Simulation summary

crystal  case  method  remark  result
indium gallium oxide (amorphous, 1 In per 5 Ga)  O atom (bonded to 3 Ga; 2.84 Å from the defect) at an O vacancy holding one H (charge +1; as H on metal; the missing O was bonded to 1 In and 2 Ga; nearest metals Ga at 1.8 Å, In at 2.2 Å, Ga at 2.3 Å, Ga at 3.4 Å and Ga at 3.7 Å)  LAK on r2SCAN geometries  such values missed their lab check; a learned potential made the glass  quadrupole coupling C_Q of ¹⁷O 5.58 MHz
amorphous InGaZnO4 (cooled at 3 K/ps)  O atom (bonded to 2 Ga and 1 Zn; 2.97 Å from the defect) at an O vacancy holding two H (charge 0; as two H on metals; the missing O was bonded to 2 In and 1 Ga; nearest metals Ga at 1.9 Å, In at 2.0 Å, In at 2.5 Å, Zn at 3.1 Å and Ga at 3.4 Å)  HSE06 on r2SCAN geometries  such values missed their lab check; a learned potential made the glass  quadrupole coupling C_Q of ¹⁷O 5.03 MHz
amorphous indium gallium zinc oxide with an atomic ratio of In:Ga:Zn = 1:3:2  O atom (bonded to 1 In, 1 Ga and 1 Zn; 3.77 Å from the defect) at an O vacancy (charge 0; the missing O was bonded to 2 In, 1 Ga and 1 Zn; nearest metals In at 1.8 Å, In at 1.9 Å, Ga at 2.2 Å, Zn at 2.5 Å and Ga at 3.6 Å)  LAK on r2SCAN geometries  such values missed their lab check; a learned potential made the glass  quadrupole coupling C_Q of ¹⁷O 4.90 MHz
amorphous indium gallium zinc oxide with an atomic ratio of In:Ga:Zn = 1:1:4  O atom (bonded to 1 Ga and 3 Zn; 3.17 Å from the defect) at an O vacancy holding one H (charge -1; as H on metal; the missing O was bonded to 4 Zn; nearest metals Zn at 1.9 Å, Zn at 2.1 Å, Zn at 2.1 Å, Zn at 2.8 Å and Zn at 3.0 Å)  LAK on r2SCAN geometries  such values missed their lab check; a learned potential made the glass; it may ionize in a larger cell; metals trap two of the electrons, and in HSE06 such forms are almost never as stable as charge +1  quadrupole coupling C_Q of ¹⁷O 2.87 MHz
amorphous indium gallium zinc oxide with an atomic ratio of In:Ga:Zn = 2:1:1  O atom (bonded to 1 In, 1 Ga and 1 Zn at 1.88 to 2.09 Å), defect-free, quenched sample 5  r2SCAN with semicore states  such values missed their lab check; a learned potential made the glass  quadrupole coupling C_Q of ¹⁷O 5.39 MHz
amorphous indium gallium zinc oxide with an atomic ratio of In:Ga:Zn = 1:4:1  O atom (bonded to 1 Ga and 3 Zn; 3.34 Å from the defect) at an O vacancy (charge 0; the missing O was bonded to 3 Ga; nearest metals Ga at 1.5 Å, Ga at 1.7 Å, Ga at 2.3 Å, Ga at 3.1 Å and Zn at 3.1 Å)  DFT-r2SCAN  such values missed their lab check; a learned potential made the glass; the sign means little, as η is near 1  quadrupole coupling C_Q of ¹⁷O -2.97 MHz; field-gradient asymmetry η 0.98
indium gallium oxide (amorphous, 1 In per 1 Ga)  O atom (bonded to 1 In and 2 Ga; 3.90 Å from the defect) at an O vacancy (charge 0; the missing O was bonded to 2 In and 1 Ga; nearest metals In at 1.8 Å, In at 2.3 Å, Ga at 3.0 Å, Ga at 3.1 Å and Ga at 3.3 Å)  DFT-r2SCAN  such values missed their lab check; a learned potential made the glass  quadrupole coupling C_Q of ¹⁷O -3.69 MHz; field-gradient asymmetry η 0.69
indium zinc oxide (amorphous, 5 In per 1 Zn)  O atom (bonded to 3 In; 3.39 Å from the defect) at interstitial H (charge -1; as a hydroxyl; nearest metals Zn at 2.1 Å, In at 2.5 Å, In at 2.5 Å, In at 2.6 Å and In at 3.2 Å)  HSE06 on r2SCAN geometries  such values missed their lab check; a learned potential made the glass; it may ionize in a larger cell; metals trap two of the electrons, and in HSE06 such forms are almost never as stable as charge +1  quadrupole coupling C_Q of ¹⁷O 3.12 MHz
amorphous indium gallium zinc oxide with an atomic ratio of In:Ga:Zn = 5:1:6  O atom (bonded to 2 In and 2 Zn; 3.06 Å from the defect) at an O vacancy holding one H (charge +1; as H on metal; the missing O was bonded to 2 In and 2 Zn; nearest metals Zn at 2.0 Å, In at 2.3 Å, Zn at 2.4 Å, In at 2.5 Å and Zn at 2.9 Å)  DFT-r2SCAN  such values missed their lab check; a learned potential made the glass  quadrupole coupling C_Q of ¹⁷O -3.22 MHz; field-gradient asymmetry η 0.46
amorphous In-Ga oxide (In:Ga = 2:1)  O atom (bonded to 4 In; 3.19 Å from the defect) at an O vacancy holding two H (charge 0; as two H on metals; the missing O was bonded to 4 In; nearest metals In at 2.1 Å, In at 2.2 Å, In at 2.6 Å, In at 2.6 Å and In at 3.5 Å)  LAK on r2SCAN geometries  such values missed their lab check; a learned potential made the glass  quadrupole coupling C_Q of ¹⁷O 2.57 MHz
amorphous indium gallium zinc oxide with an atomic ratio of In:Ga:Zn = 4:2:3  O atom (bonded to 2 Ga and 1 Zn; 2.91 Å from the defect) at interstitial H (charge -1; as a hydroxyl; nearest metals Zn at 2.5 Å, Zn at 2.5 Å, In at 2.6 Å, In at 2.9 Å and In at 3.0 Å)  DFT-r2SCAN  such values missed their lab check; a learned potential made the glass; it may ionize in a larger cell; metals trap two of the electrons, and in HSE06 such forms are almost never as stable as charge +1  quadrupole coupling C_Q of ¹⁷O 5.58 MHz; field-gradient asymmetry η 0.60
amorphous In-Ga-Zn oxide (In:Ga:Zn = 1:3:6)  O atom (bonded to 2 In and 2 Zn at 1.95 to 2.22 Å), defect-free, quenched sample 4  LAK on r2SCAN geometries  such values missed their lab check; a learned potential made the glass  quadrupole coupling C_Q of ¹⁷O 1.91 MHz
amorphous indium gallium zinc oxide with an atomic ratio of In:Ga:Zn = 2:1:3  O atom (bonded to 1 In and 3 Zn; 2.72 Å from the defect) at interstitial H (charge -1; as H on metal; nearest metals Zn at 1.6 Å, Zn at 1.9 Å, Zn at 2.1 Å, Zn at 2.3 Å and Zn at 3.0 Å)  LAK on r2SCAN geometries  such values missed their lab check; a learned potential made the glass; usually not the lowest form at this charge; the sign means little, as η is near 1  quadrupole coupling C_Q of ¹⁷O -2.79 MHz
amorphous In2O3  O atom (bonded to 3 In; 2.44 Å from the defect) at an O vacancy holding one H (charge +1; as H on metal; the missing O was bonded to 4 In; nearest metals In at 2.2 Å, In at 2.2 Å, In at 2.4 Å, In at 2.6 Å and In at 3.6 Å)  LAK on r2SCAN geometries  such values missed their lab check; a learned potential made the glass; includes a lasting rearrangement of the glass  quadrupole coupling C_Q of ¹⁷O 5.66 MHz
gallium zinc oxide (amorphous, 5 Ga per 1 Zn)  O atom (bonded to 3 Ga and 1 Zn; 3.27 Å from the defect) at interstitial H (charge -1; as H on metal; nearest metals Ga at 1.6 Å, Ga at 2.4 Å, Ga at 2.9 Å, Ga at 3.0 Å and Zn at 3.1 Å)  DFT-r2SCAN  such values missed their lab check; a learned potential made the glass; usually not the lowest form at this charge  quadrupole coupling C_Q of ¹⁷O 1.49 MHz; field-gradient asymmetry η 0.86
amorphous indium gallium zinc oxide with an atomic ratio of In:Ga:Zn = 3:1:1  O atom (bonded to 2 In, 1 Ga and 1 Zn at 1.87 to 2.27 Å), defect-free, quenched sample 3  DFT-r2SCAN  such values missed their lab check; a learned potential made the glass  quadrupole coupling C_Q of ¹⁷O -1.67 MHz; field-gradient asymmetry η 0.77
indium zinc oxide (amorphous, 1 In per 3 Zn)  O atom (bonded to 2 In and 2 Zn; 3.19 Å from the defect) at an O vacancy holding one H (charge -1; as H on metal; the missing O was bonded to 1 In and 3 Zn; nearest metals Zn at 1.5 Å, Zn at 2.0 Å, Zn at 2.1 Å, In at 2.1 Å and In at 3.5 Å)  LAK on r2SCAN geometries  such values missed their lab check; a learned potential made the glass; it may ionize in a larger cell; metals trap two of the electrons, and in HSE06 such forms are almost never as stable as charge +1  quadrupole coupling C_Q of ¹⁷O 2.77 MHz
amorphous Ga2O3  O atom (bonded to 3 Ga; 3.46 Å from the defect) at an O vacancy (charge 0; the missing O was bonded to 3 Ga; nearest metals Ga at 1.3 Å, Ga at 1.8 Å, Ga at 1.9 Å, Ga at 3.2 Å and Ga at 3.4 Å)  DFT-r2SCAN  such values missed their lab check; a learned potential made the glass; includes a lasting rearrangement of the glass  quadrupole coupling C_Q of ¹⁷O 6.14 MHz; field-gradient asymmetry η 0.26
amorphous indium gallium zinc oxide with an atomic ratio of In:Ga:Zn = 2:3:1  O atom (bonded to 4 In; 3.19 Å from the defect) at interstitial H (charge -1; as a hydroxyl; nearest metals Ga at 2.3 Å, Ga at 2.4 Å, Ga at 2.5 Å, In at 2.5 Å and In at 2.8 Å)  HSE06 on r2SCAN geometries  such values missed their lab check; a learned potential made the glass; it may ionize in a larger cell; metals trap two of the electrons, and in HSE06 such forms are almost never as stable as charge +1; the sign means little, as η is near 1  quadrupole coupling C_Q of ¹⁷O 2.08 MHz
amorphous In-Zn oxide (In:Zn = 1:5)  O atom (bonded to 2 In and 2 Zn; 2.61 Å from the defect) at an O vacancy (charge 0; the missing O was bonded to 3 In and 2 Zn; nearest metals In at 1.5 Å, Zn at 2.2 Å, Zn at 2.3 Å, In at 2.6 Å and In at 2.6 Å)  HSE06 on r2SCAN geometries  such values missed their lab check; a learned potential made the glass; the sign means little, as η is near 1  quadrupole coupling C_Q of ¹⁷O 2.83 MHz
amorphous indium gallium zinc oxide with an atomic ratio of In:Ga:Zn = 1:1:2  O atom (bonded to 1 In and 2 Zn; 3.58 Å from the defect) at an O vacancy (charge 0; the missing O was bonded to 2 Ga and 1 Zn; nearest metals Ga at 1.6 Å, Ga at 1.6 Å, Zn at 2.4 Å, Zn at 3.2 Å and Zn at 3.6 Å)  LAK on r2SCAN geometries  such values missed their lab check; a learned potential made the glass  quadrupole coupling C_Q of ¹⁷O 3.38 MHz
gallium zinc oxide (amorphous, 1 Ga per 2 Zn)  O atom (bonded to 2 Ga and 2 Zn; 3.33 Å from the defect) at an O vacancy (charge 0; the missing O was bonded to 1 Ga and 2 Zn; nearest metals Zn at 1.4 Å, Ga at 1.5 Å, Zn at 2.2 Å, Ga at 3.2 Å and Ga at 3.5 Å)  HSE06 on r2SCAN geometries  such values missed their lab check; a learned potential made the glass  quadrupole coupling C_Q of ¹⁷O 3.80 MHz
indium zinc oxide (amorphous, 2 In per 1 Zn)  O atom (bonded to 4 In; 3.12 Å from the defect) at interstitial H (charge -1; as a hydroxyl; nearest metals In at 2.5 Å, Zn at 2.6 Å, In at 2.7 Å, In at 2.9 Å and In at 2.9 Å)  DFT-r2SCAN  such values missed their lab check; a learned potential made the glass; it may ionize in a larger cell; metals trap two of the electrons, and in HSE06 such forms are almost never as stable as charge +1; includes a lasting rearrangement of the glass  quadrupole coupling C_Q of ¹⁷O 2.34 MHz; field-gradient asymmetry η 0.83
amorphous indium gallium zinc oxide with an atomic ratio of In:Ga:Zn = 10:1:1  O atom (bonded to 4 In at 2.07 to 2.33 Å), defect-free, quenched sample 1  LAK on r2SCAN geometries  such values missed their lab check; a learned potential made the glass  quadrupole coupling C_Q of ¹⁷O -2.21 MHz